First-principles data

Crystal, Space group, Case, Theory, Result
orthorhombic Pd₂HoSi, Pnma, (110) slab, r²SCAN, surface energy 1.46 J/m2
triclinic In₂LiK₅NHS₅, P1, "gap: HSE06, wavelength: 589, thickness: 500", "an independent-particle absorption spectrum (r²SCAN+rVV10, shifted to HSE06's gap)", computed energy of the absorption threshold above the fundamental gap 0.13 eV; n at 589 nm 2.00; birefringence value (Δn) at λ = 589 nm 0.056
hexagonal LiB₂, P6/mmm, (11-21) slab, r²SCAN, surface energy 0.43 J/m2
tetragonal SnAl₄InRh₆, P4/mmm, -, r²SCAN, formation energy from the elements -0.90 eV atom⁻¹